Relaxed structures from a DFT study of Co on Mo's site beside a vacancy of Te in free-standing monolayer 2H-MoTe2

They can include metastable forms and reference structures, such as a clean host or a free molecule. Learned potentials proposed many of the starting structures, and made any amorphous part.

A slab (CoMo35Te71, charge +1, net moment 2 μB), relaxed in rev-vdW-DF2:
107
Lattice="21.2289 0 0 -10.6145 18.3848 0 0 0 20" pbc="T T F"
Te 3.622 2.047 8.068
Te 14.137 2.028 8.146
Te 17.678 2.013 8.076
Te -1.754 5.098 8.091
Te 1.786 5.095 8.085
Te 7.051 14.267 8.145
Te 8.844 17.34 8.137
Te 7.116 2.041 8.168
Te 10.631 2.04 8.194
Te 8.86 5.107 8.17
Te 12.398 5.103 8.165
Te -3.542 8.184 8.152
Te 3.542 8.181 8.153
Te 7.085 8.171 8.163
Te 10.625 8.168 8.197
Te 14.158 8.168 8.163
Te -5.32 11.242 8.199
Te -1.777 11.234 8.164
Te 1.755 11.226 8.163
Te 5.298 11.223 8.203
Te 8.845 11.227 8.164
Te 12.383 11.243 8.173
Te -7.11 14.333 8.166
Te -3.562 14.308 8.185
Te -0.011 14.292 8.196
Te 3.524 14.288 8.163
Te 10.587 14.307 8.207
Te -5.313 17.374 8.175
Te -1.773 17.366 8.179
Te 1.767 17.353 8.165
Te 5.329 17.362 8.249
Te 5.299 5.115 8.253
Te 15.965 5.079 8.271
Te -0.001 8.11 8.271
Te -8.931 17.5 8.302
Mo 7.073 0.009 9.995
Mo 14.111 0.028 9.99
Mo 17.808 0.05 9.994
Mo 3.634 0.144 9.999
Te 0.032 1.883 9.999
Mo 15.922 2.914 9.993
Mo 5.34 2.989 9.999
Mo 8.853 3.069 9.993
Mo 12.418 3.069 9.991
Mo 19.075 3.245 9.997
Mo 2.215 3.264 10.001
Mo 0.017 5.93 9.998
Mo 10.63 6.102 9.99
Mo 14.129 6.145 9.99
Mo -3.411 6.183 9.995
Mo 3.445 6.179 9.997
Mo 7.12 6.154 9.993
Mo -1.829 9.211 9.993
Mo 1.824 9.207 9.993
Mo 5.31 9.154 9.991
Mo 8.833 9.2 9.988
Mo 12.411 9.204 9.988
Mo 15.921 9.166 9.99
Mo -0.009 12.227 9.989
Mo 10.601 12.237 9.988
Mo -3.53 12.264 9.99
Mo 3.5 12.261 9.988
Mo 7.095 12.259 9.987
Mo 14.128 12.294 9.989
Mo 5.31 15.25 9.988
Mo -5.348 15.337 9.993
Mo -1.791 15.33 9.99
Mo 1.781 15.324 9.988
Mo 8.749 15.337 9.991
Mo -8.851 15.355 9.993
Co 10.4 17.818 9.997
Mo 0.008 18.365 9.991
Te 5.302 5.118 11.74
Te 15.962 5.079 11.714
Te -0.001 8.114 11.718
Te 5.326 17.359 11.733
Te -8.932 17.496 11.693
Te 7.12 2.039 11.824
Te 10.633 2.038 11.789
Te 14.135 2.026 11.836
Te 8.863 5.108 11.814
Te 12.397 5.103 11.815
Te -3.543 8.187 11.833
Te 3.544 8.186 11.834
Te 7.087 8.174 11.818
Te 10.625 8.17 11.78
Te 14.156 8.169 11.816
Te -5.32 11.242 11.78
Te -1.776 11.236 11.817
Te 1.756 11.23 11.817
Te 5.298 11.226 11.773
Te 8.844 11.228 11.81
Te 12.382 11.243 11.803
Te -7.11 14.33 11.817
Te -3.56 14.307 11.798
Te -0.009 14.293 11.782
Te 3.524 14.288 11.813
Te 7.048 14.265 11.832
Te 10.585 14.305 11.774
Te -5.309 17.37 11.817
Te -1.769 17.364 11.805
Te 1.767 17.351 11.814
Te 3.624 2.047 11.932
Te 17.674 2.011 11.914
Te -1.757 5.099 11.903
Te 1.786 5.098 11.913
Te 8.841 17.335 11.852

A slab (CoMo35Te71, net moment 3 μB), relaxed in rev-vdW-DF2:
107
Lattice="21.2289 0 0 -10.6145 18.3848 0 0 0 20" pbc="T T F"
Te 3.603 2.022 8.088
Te 17.626 2.021 8.089
Te -1.774 5.081 8.098
Te 1.774 5.08 8.099
Te 7.107 2.038 8.175
Te 10.615 2.042 8.194
Te 14.123 2.038 8.175
Te 5.287 5.107 8.25
Te 8.847 5.112 8.181
Te 12.382 5.112 8.181
Te -3.54 8.178 8.164
Te 3.54 8.178 8.164
Te 7.079 8.178 8.177
Te 10.615 8.183 8.205
Te 14.151 8.178 8.178
Te -5.302 11.23 8.204
Te -1.762 11.221 8.175
Te 1.762 11.221 8.175
Te 5.302 11.23 8.204
Te 8.844 11.252 8.187
Te 12.385 11.252 8.187
Te -7.056 14.295 8.16
Te -3.529 14.289 8.19
Te 0 14.284 8.198
Te 3.53 14.288 8.19
Te 7.056 14.295 8.16
Te 10.615 14.341 8.23
Te 5.278 17.35 8.189
Te -5.278 17.351 8.189
Te -1.761 17.356 8.184
Te 1.761 17.356 8.185
Te 15.943 5.107 8.25
Te 0 8.098 8.269
Te -8.837 17.416 8.253
Te 8.836 17.415 8.253
Mo 7.098 0.003 9.999
Mo 14.131 0.003 10
Mo 3.644 0.092 10
Mo 17.585 0.09 10.001
Te 0 1.787 10.002
Mo 5.33 2.99 9.999
Mo 15.899 2.99 10
Mo 8.846 3.071 9.998
Mo 12.383 3.071 9.999
Mo 2.154 3.229 10
Mo 19.076 3.231 10
Mo 0 5.93 10
Mo 10.615 6.119 9.998
Mo -3.443 6.172 10
Mo 3.443 6.171 9.999
Mo 7.101 6.152 9.998
Mo 14.128 6.152 9.999
Mo -1.815 9.197 9.999
Mo 1.815 9.197 9.999
Mo 5.304 9.168 9.999
Mo 8.828 9.211 9.998
Mo 12.401 9.211 9.999
Mo 15.926 9.168 9.999
Mo -3.513 12.248 9.999
Mo 0 12.226 9.999
Mo 3.513 12.248 9.999
Mo -7.076 12.276 10
Mo 7.076 12.275 9.999
Mo 10.615 12.258 10
Mo -8.752 15.332 10.001
Mo -5.308 15.301 10
Mo -1.769 15.319 9.999
Mo 1.769 15.319 9.999
Mo 5.308 15.3 10
Mo 8.752 15.332 10.001
Co 10.613 17.698 10.001
Mo 0 18.375 9.999
Te 5.287 5.108 11.748
Te 15.942 5.108 11.748
Te 0 8.098 11.73
Te -8.837 17.415 11.748
Te 8.836 17.414 11.75
Te 7.108 2.039 11.823
Te 10.615 2.042 11.803
Te 14.122 2.039 11.823
Te 8.847 5.113 11.816
Te 12.382 5.113 11.816
Te -3.54 8.178 11.835
Te 3.54 8.178 11.834
Te 7.079 8.178 11.82
Te 10.615 8.182 11.792
Te 14.151 8.178 11.82
Te -5.302 11.23 11.794
Te -1.762 11.221 11.823
Te 1.762 11.221 11.823
Te 5.302 11.23 11.794
Te 8.844 11.252 11.811
Te 12.385 11.252 11.811
Te -7.055 14.294 11.84
Te -3.529 14.288 11.809
Te 0 14.283 11.801
Te 3.529 14.288 11.809
Te 7.055 14.294 11.84
Te 10.615 14.34 11.77
Te 5.277 17.35 11.811
Te -5.277 17.35 11.811
Te -1.761 17.356 11.814
Te 1.761 17.356 11.814
Te 3.604 2.022 11.912
Te 17.625 2.022 11.912
Te -1.774 5.082 11.902
Te 1.775 5.081 11.901

A slab (CoMo35Te71, charge -1, net moment 2 μB), relaxed in rev-vdW-DF2:
107
Lattice="21.2289 0 0 -10.6145 18.3848 0 0 0 20" pbc="T T F"
Te 3.629 2.034 8.085
Te 17.638 2.01 8.097
Te -1.769 5.079 8.1
Te 1.782 5.072 8.114
Te 7.118 2.035 8.187
Te 10.621 2.038 8.205
Te 14.128 2.033 8.176
Te 8.852 5.114 8.18
Te 12.388 5.11 8.183
Te -3.538 8.181 8.164
Te 3.536 8.185 8.156
Te 7.078 8.18 8.183
Te 10.617 8.184 8.213
Te 14.154 8.178 8.182
Te -5.306 11.238 8.21
Te -1.765 11.221 8.175
Te 1.756 11.221 8.175
Te 5.294 11.226 8.209
Te 8.842 11.254 8.187
Te 12.384 11.259 8.191
Te -7.066 14.312 8.157
Te -3.535 14.294 8.196
Te -0.004 14.28 8.201
Te 3.52 14.283 8.186
Te 7.038 14.281 8.155
Te 10.606 14.348 8.237
Te -1.752 17.35 8.176
Te 1.759 17.348 8.182
Te 5.271 17.342 8.2
Te -5.276 17.359 8.195
Te 8.808 17.383 8.227
Te 5.287 5.117 8.262
Te 15.952 5.101 8.26
Te 0.003 8.096 8.275
Te -8.86 17.457 8.288
Mo 14.117 -0.001 10
Mo 3.659 0.125 10
Mo 17.601 0.067 10
Te 0.01 1.742 10
Mo 5.335 2.996 10
Mo 15.906 2.975 10
Mo 8.856 3.081 10
Mo 12.396 3.071 10
Mo 2.149 3.2 10
Mo 19.097 3.223 10
Mo -0.002 5.928 10
Mo 10.618 6.116 10
Mo -3.435 6.18 10
Mo 3.441 6.2 10
Mo 7.115 6.156 10
Mo 14.129 6.151 10.001
Mo -1.816 9.201 10
Mo 1.821 9.203 10
Mo 5.294 9.165 10
Mo 8.828 9.218 10
Mo 12.406 9.216 10
Mo 15.928 9.17 10
Mo -0.004 12.223 10
Mo 3.503 12.25 10
Mo -7.08 12.291 10
Mo -3.511 12.25 10
Mo 7.069 12.269 10
Mo 10.608 12.26 10
Mo -8.758 15.341 10
Mo -5.318 15.304 10
Mo -1.767 15.323 10
Mo 1.768 15.314 10
Mo 5.295 15.282 10
Mo 8.722 15.32 10
Co 10.534 17.659 10
Mo -3.488 18.371 10
Mo 0.003 18.358 10
Te 5.287 5.116 11.738
Te 15.952 5.101 11.741
Te 0.003 8.096 11.725
Te -8.86 17.458 11.712
Te 7.118 2.035 11.813
Te 10.621 2.038 11.796
Te 14.128 2.033 11.825
Te 8.851 5.114 11.821
Te 12.387 5.11 11.817
Te -3.538 8.181 11.836
Te 3.536 8.185 11.844
Te 7.078 8.18 11.818
Te 10.617 8.184 11.788
Te 14.154 8.178 11.819
Te -5.306 11.238 11.791
Te -1.765 11.221 11.825
Te 1.756 11.221 11.825
Te 5.294 11.226 11.792
Te 8.842 11.254 11.814
Te 12.384 11.259 11.809
Te -7.066 14.312 11.843
Te -3.535 14.294 11.804
Te -0.004 14.28 11.799
Te 3.52 14.283 11.814
Te 7.038 14.281 11.845
Te 10.606 14.348 11.763
Te -1.752 17.35 11.824
Te 1.759 17.348 11.819
Te 5.271 17.342 11.801
Te -5.276 17.359 11.806
Te 8.809 17.383 11.774
Te 3.629 2.034 11.915
Te 17.638 2.01 11.904
Te -1.769 5.079 11.901
Te 1.782 5.072 11.886

A slab (CoMo35Te71, charge -2, net moment 1 μB), relaxed in rev-vdW-DF2:
107
Lattice="21.2289 0 0 -10.6145 18.3848 0 0 0 20" pbc="T T F"
Te 3.628 2.026 8.089
Te 17.6 2.026 8.089
Te -1.781 5.054 8.121
Te 1.78 5.054 8.121
Te -7.043 14.297 8.149
Te 7.042 14.297 8.149
Te 7.112 2.031 8.189
Te 10.614 2.035 8.203
Te 14.116 2.031 8.189
Te 8.847 5.115 8.184
Te 12.382 5.115 8.184
Te -3.533 8.179 8.16
Te 3.533 8.178 8.16
Te 7.076 8.185 8.184
Te 10.614 8.193 8.213
Te 14.152 8.185 8.184
Te -5.296 11.231 8.209
Te -1.758 11.215 8.176
Te 1.758 11.215 8.176
Te 5.296 11.231 8.209
Te 8.843 11.27 8.193
Te 12.385 11.27 8.193
Te -3.523 14.284 8.195
Te 0 14.274 8.198
Te 3.523 14.284 8.195
Te 10.614 14.374 8.247
Te -5.259 17.346 8.19
Te -1.75 17.343 8.176
Te 1.75 17.343 8.176
Te 5.259 17.346 8.19
Te 5.285 5.114 8.257
Te 15.943 5.114 8.257
Te 0 8.082 8.275
Te -8.813 17.434 8.28
Te 8.812 17.434 8.28
Mo 3.694 0.114 10
Mo 17.534 0.114 10
Te 0 1.668 10
Mo 5.333 3 10
Mo 15.896 3 10
Mo 8.851 3.077 10
Mo 12.377 3.077 10
Mo 2.127 3.166 10
Mo 19.102 3.166 10
Mo 0 5.92 10
Mo 10.614 6.125 10
Mo -3.444 6.191 10
Mo 3.443 6.191 10
Mo 7.107 6.16 10
Mo 14.121 6.16 10
Mo -5.292 9.168 10
Mo -1.815 9.196 10
Mo 1.815 9.196 10
Mo 5.292 9.168 10
Mo 8.825 9.226 10
Mo 12.403 9.226 10
Mo -3.503 12.244 10
Mo 0 12.221 10
Mo 3.503 12.244 10
Mo -7.064 12.285 10
Mo 7.064 12.285 10
Mo 10.614 12.277 10
Mo -8.712 15.327 10.001
Mo -5.302 15.291 10
Mo -1.759 15.314 10
Mo 1.759 15.314 10
Mo 5.302 15.291 10
Mo 8.711 15.327 10.001
Co 10.614 17.578 10.002
Mo -3.484 18.362 10
Mo 0 18.354 10
Mo 3.484 18.362 10
Te 5.285 5.114 11.742
Te 15.943 5.114 11.742
Te 0 8.082 11.725
Te -8.811 17.433 11.722
Te 8.811 17.433 11.722
Te 7.113 2.031 11.811
Te 10.614 2.035 11.796
Te 14.116 2.031 11.811
Te 8.847 5.115 11.815
Te 12.382 5.115 11.815
Te -3.533 8.178 11.84
Te 3.533 8.178 11.84
Te 7.076 8.185 11.816
Te 10.614 8.193 11.787
Te 14.152 8.185 11.816
Te -5.296 11.23 11.791
Te -1.758 11.214 11.824
Te 1.758 11.214 11.824
Te 5.296 11.23 11.791
Te 8.843 11.269 11.807
Te 12.386 11.269 11.807
Te -3.523 14.284 11.805
Te 0 14.274 11.802
Te 3.523 14.284 11.805
Te 10.614 14.374 11.754
Te -5.259 17.346 11.81
Te -1.75 17.343 11.823
Te 1.75 17.343 11.823
Te 5.259 17.346 11.81
Te 3.629 2.027 11.911
Te 17.6 2.027 11.911
Te -1.78 5.054 11.879
Te 1.78 5.054 11.879
Te -7.042 14.297 11.852
Te 7.042 14.297 11.852
